* In0.25Al0.3125Ga0.4375N/In0.25Al0.75N on ZnO(0001): HSE06 + spin-orbit coupling (remark: this method failed a lab check: barrier for holes) barrier height for holes going from the first layer to the second layer 0.234 eV
* ZrSi on 3C-SiC (001): r2SCAN with HSE06 band edges (remark: this method failed its lab check) n-SBH 0.33 eV, p-SBH 1.89 eV